## ordered Cd0.75Zn0.25S (P3m1)
DFT (PBEsol) results
formation enthalpy: -0.67 eV/atom